Q: What does GFN1-xTB (tight binding) give for ordered In$_{0.25}$Al$_{0.75}$P$_{0.5}$As$_{0.5}$ (space group #25) (ε$_{biax}$ = +1.5% in the (010) plane)?
A: The elastic strain energy is 3.380 meV/atom and the mean in-plane normal stress in the tension-positive convention is 1.655 GPa.

Task: estimate the DFT (PBEsol) result for Mo6InS8 (space group R-3).
Answer: electronic density of states near the Fermi level (within about 0.4 eV) 0.515 states/eV per atom

Q: What does Stillinger-Weber (force field) give for Zn6S2Se3Te (space group Cm) (remark: without LO-TO splitting)?
A: The maximum zone-center phonon frequency (no LO-TO splitting) is 437 1/cm.

Q: What does PET-OMat-S (machine-learned potential) give for MnCdPI (space group #156)?
A: The Voigt–Reuss–Hill shear modulus is 5.91 GPa, the Young's modulus (Voigt–Reuss–Hill average) is 16.89 GPa, the stiffness matrix element C11 is 54.87 GPa, the stiffness matrix element C12 is 36.00 GPa, the stiffness matrix element C13 is 21.86 GPa and the stiffness matrix element C33 is 85.98 GPa.